Calculations on a Ga atom (neighbours O at 1.81, 1.83, 1.84 and 1.86 Å; nearest metal Ga at 3.01 Å; 2.16 Å from the defect) at interstitial H (charge +1; as a hydroxyl; nearest metals Ga at 2.2 Å, Ga at 2.5 Å, In at 2.6 Å, Ga at 2.8 Å and Ga at 3.0 Å) in amorphous In-Ga oxide (In:Ga = 1:5) with LAK ΔSCF on r2SCAN geometries (remark: not checked against measurements; a learned potential made the glass; without the cell's charged background, about 0.2 eV higher per unit of positive charge) yield a Ga 2p core-level binding energy shift relative to the Ga average in the defect-free film of -0.03 eV.

Calculations on a Ga atom (with a share of the trapped electrons; neighbours O at 1.94, 1.94 and 2.08 Å; nearest metal Ga at 2.37 Å; 0.96 Å from the defect) at an O vacancy (charge 0; the missing O was bonded to 2 Ga and 1 Zn; nearest metals Ga at 1.0 Å, Ga at 2.0 Å, Zn at 2.4 Å, Zn at 3.1 Å and Zn at 3.6 Å) in amorphous InGaZnO_x (In/Ga/Zn molar ratio 1/3/6) with HSE06 ΔSCF on r2SCAN geometries (remark: not checked against measurements; a learned potential made the glass) yield a Ga 2p core-level binding energy shift relative to the Ga average in the defect-free film of 0.07 eV.

With HSE06 ΔSCF on r2SCAN geometries, we obtain for a Ga atom (neighbours O at 1.84, 1.89, 1.91 and 2.24 Å; H at 1.66 Å; nearest metal Ga at 2.98 Å; 1.66 Å from the defect) at an O vacancy holding one H (charge +1; as H on metal; the missing O was bonded to 2 In and 1 Ga; nearest metals Ga at 1.7 Å, In at 2.2 Å, In at 2.3 Å, In at 3.6 Å and In at 3.7 Å) in amorphous InGaO_x (In/Ga = 1/1) (remark: not checked against measurements; a learned potential made the glass; without the cell's charged background, about 0.2 eV higher per unit of positive charge) a Ga 2p core-level binding energy shift relative to the Ga average in the defect-free film of 0.04 eV.

Calculations on the metal atom (of those within 4 Å) whose 1s level changes most at interstitial H (charge +1) in amorphous InGaZnO4 (a-InGaZnO4) with LAK ΔSCF on r2SCAN geometries (remark: not checked against measurements; a learned potential made the glass; without the cell's charged background, about 0.2 eV higher per unit of positive charge; some sites include a lasting rearrangement of the glass) yield a mean shift in Ga 2p core-electron binding energy (ΔCEBE) across 26 sites where the atom is gallium, measured from that element's average in the defect-free film of 0.28 eV, a Ga 2p CLS (min. of 26 Ga sites, site BE minus average Ga BE in the defect-free film) of -0.15 eV, a Ga 2p core-level binding energy shift relative to the Ga average in the defect-free film (maximum over 26 sites where the atom is Ga) of 0.66 eV, a ΔE_B(Ga 2p) relative to the Ga average in the defect-free film (mean of the 18 sites coordinated to 4 O) of 0.31 eV and a mean shift in In 3d core-electron binding energy (ΔCEBE) across 13 sites where the atom is indium, measured from that element's average in the defect-free film of 0.12 eV.

With r2SCAN ΔSCF, we obtain for a Ga atom (neighbours O at 1.83, 1.83, 1.83 and 1.89 Å; nearest metal Zn at 2.73 Å; 3.57 Å from the defect) at interstitial H (charge +1; as a hydroxyl; nearest metals Ga at 2.2 Å, Ga at 2.4 Å, Ga at 2.6 Å, Ga at 3.1 Å and Zn at 3.3 Å) in amorphous GaZnO_x (Ga/Zn = 2/1) (remark: not checked against measurements; a learned potential made the glass; without the cell's charged background, about 0.2 eV higher per unit of positive charge) a Ga 2p core-level binding energy shift relative to the Ga average in the defect-free film of -0.12 eV.

Calculations on Be on Ga's site next to Ga on As's site in zinc-blende GaAs (space group F-43m) (charge -1, atom: Ga with 3 Ga at 2.38 Å, part of the defect) with r2SCAN ΔSCF (remark: such values missed their lab check, which had only other elements; one k-point can split like atoms by about 0.3 eV; less sure, as charge may have moved towards the hole) yield a Ga 2p core-level binding energy shift from the defect-free crystal of -1.04 eV and a core-hole screening component of the gallium 2p XPS chemical shift vs. the defect-free crystal of -0.24 eV.

Calculations on a Ga atom (bonded to 2 N at 2.18 to 2.21 Å with an angle of 94°; 2.6 Å from the defect's centre; 0.2 Å into the GaN from the interface at the Ga face (0001) of GaN) at an N vacancy with added O (charge -1; 1.4 Å into the GaN from the interface at the Ga face (0001) of GaN) in a stack of SiO2 on the polar faces of GaN with r2SCAN ΔSCF on HSE06 geometries (remark: atoms' shifts narrowly missed their lab check; one small model of the interface) yield a ΔE_B(Ga 2p) with respect to the mean E_B inside the GaN without the defect of -1.20 eV.

With r2SCAN ΔSCF on HSE06 geometries, we obtain for a Ga atom (bonded to 1 O at 1.89 Å and 3 N at 1.93 to 1.95 Å; bonded to the added O; 0.9 Å into the GaN from the interface at the Ga face (0001) of GaN) at a Ga dangling bond (backed by three N) with added OH (charge 0; 0.2 Å into the amorphous Al2SiO5 from the interface at the Ga face (0001) of GaN) in a stack of Al2SiO5 film on the GaN(0001) substrate (remark: atoms' shifts narrowly missed their lab check; one small model of the interface) a ΔE_B(Ga 2p) with respect to the mean E_B inside the GaN without the defect of 0.45 eV.

With HSE06 ΔSCF on r2SCAN geometries, we obtain for a Ga atom (with a share of the trapped electrons; neighbours O at 1.87, 1.91 and 1.96 Å; nearest metal Zn at 2.48 Å; 4.16 Å from the defect) at interstitial H (charge -1; as a hydroxyl; nearest metals Zn at 2.4 Å, Zn at 2.5 Å, Zn at 2.5 Å, Zn at 2.6 Å and Ga at 2.8 Å) in amorphous GaZnO_x (Ga/Zn = 1/5) (remark: not checked against measurements; a learned potential made the glass; metals trap two of the electrons, and in HSE06 such forms are almost never as stable as charge +1; includes a lasting rearrangement of the glass; without the cell's charged background, about 0.2 eV higher per unit of positive charge) a Ga 2p core-level binding energy shift relative to the Ga average in the defect-free film of -0.35 eV.

With HSE06 ΔSCF on r2SCAN geometries, we obtain for a Ga atom (neighbours O at 1.84, 1.87 and 1.93 Å; H at 1.58 Å; nearest metal In at 3.05 Å; 1.58 Å from the defect) at an O vacancy holding one H (charge +1; as H on metal; the missing O was bonded to 1 In, 2 Ga and 1 Zn; nearest metals Ga at 1.8 Å, In at 2.3 Å, Ga at 2.8 Å, Zn at 2.9 Å and Zn at 3.2 Å) in amorphous InGaZnO_x (In/Ga/Zn molar ratio 1/4/1) (remark: not checked against measurements; a learned potential made the glass; without the cell's charged background, about 0.2 eV higher per unit of positive charge) a Ga 2p core-level binding energy shift relative to the Ga average in the defect-free film of 0.53 eV.

Calculations on a Ga atom (with a share of the trapped electrons; neighbours O at 1.83, 1.88 and 1.93 Å; nearest metal Ga at 2.45 Å; 1.48 Å from the defect) at an O vacancy with one H 2.1 Å away (charge -1; as H on metal; the missing O was bonded to 3 Ga; the metals nearest to the vacant site are Ga at 1.5 Å, Ga at 1.6 Å, Ga at 2.1 Å, Ga at 3.2 Å and Zn at 3.3 Å) in amorphous GaZnO_x (Ga/Zn = 5/1) with LAK ΔSCF on r2SCAN geometries (remark: not checked against measurements; a learned potential made the glass; metals trap two of the electrons; without the cell's charged background, about 0.2 eV higher per unit of positive charge) yield a Ga 2p core-level binding energy shift relative to the Ga average in the defect-free film of -0.57 eV.

Calculations on a Ga atom (neighbours O at 1.93, 1.95, 1.96, 1.99, 2.03 and 2.16 Å; nearest metal Ga at 2.90 Å) in amorphous In-Ga oxide (In:Ga = 3:1) (defect-free, quenched sample 8) with HSE06 ΔSCF on r2SCAN geometries (remark: not checked against measurements; a learned potential made the glass) yield a Ga 2p core-level binding energy shift relative to the Ga average in the defect-free film of -0.17 eV.

Calculations on a metal with a share of the trapped electrons at interstitial H (charge -1; with two electrons trapped on metals) in amorphous In-Ga oxide (In:Ga = 1:2) with HSE06 ΔSCF on r2SCAN geometries (remark: not checked against measurements; a learned potential made the glass; without the cell's charged background, about 0.2 eV higher per unit of positive charge; some sites aren't minima in HSE06; most sites include a lasting rearrangement of the glass; most sites are probably less stable than at charge +1) yield a mean shift in Ga 2p core-electron binding energy (ΔCEBE) across 19 sites where the atom is gallium, measured from that element's average in the defect-free film of -0.48 eV, a Ga 2p CLS (min. of 19 Ga sites, site BE minus average Ga BE in the defect-free film) of -0.88 eV and a Ga 2p core-level binding energy shift relative to the Ga average in the defect-free film (maximum over 19 sites where the atom is Ga) of 0.01 eV.

Calculations on the Li_Ga-V_O associate in beta-gallium(III) oxide (charge -2, on the O site with 3 Ga at 1.84 to 1.94 Å and the Ga site with 6 O at 1.94 to 2.07 Å, atom: Ga with 3 O at 1.90 to 1.95 Å and 1 Ga at 2.46 Å, 1.6 Å from the defect) with r2SCAN ΔSCF (remark: such values missed their lab check, which had only other elements) yield a Ga 2p core-level shift relative to the same site in the perfect crystal of -0.98 eV, a Ga 2p binding energy minus its site-averaged value in the defect-free lattice of -0.93 eV, an initial-state term of ΔE_B(Ga 2p) (defective minus perfect crystal, same site) of -0.56 eV and a core-hole screening component of the gallium 2p XPS chemical shift vs. the same crystallographic site in the defect-free crystal of -0.42 eV.

Calculations on a Ga atom (with a share of the trapped electrons; neighbours O at 1.93, 1.94 and 2.00 Å; nearest metal In at 2.66 Å; 2.24 Å from the defect) at an O vacancy holding one H (charge -1; as H on metal; the missing O was bonded to 2 In and 1 Ga; nearest metals In at 2.0 Å, Ga at 2.2 Å, In at 2.3 Å, In at 3.4 Å and Ga at 3.6 Å) in amorphous InGaZnO_x (In/Ga/Zn molar ratio 3/1/1) with r2SCAN ΔSCF (remark: not checked against measurements; a learned potential made the glass; metals trap two of the electrons, and in HSE06 such forms are almost never as stable as charge +1; without the cell's charged background, about 0.2 eV higher per unit of positive charge) yield a Ga 2p core-level binding energy shift relative to the Ga average in the defect-free film of 0.11 eV.